Computed values

| Formula | Case | Functional | Remark | Quadrupole coupling C_Q of ¹¹⁵In [MHz] | Field-gradient asymmetry η |
|---|---|---|---|---|---|
| amorphous InGaZnO4 (cooled at 3 K/ps) | In atom (with a share of the trapped electrons; neighbours O at 2.09, 2.22, 2.32 and 2.33 Å; nearest metal Zn at 2.49 Å; 3.37 Å from the defect) at interstitial H (charge -1; as a hydroxyl; nearest metals Ga at 2.3 Å, Zn at 2.5 Å, Zn at 2.6 Å, In at 3.0 Å and Zn at 3.1 Å) | r²SCAN | such values missed their lab check, which had only other elements; a learned potential made the glass; it may ionize in a larger cell; metals trap two of the electrons, and in HSE06 such forms are almost never as stable as charge +1 | -496 | 0.48 |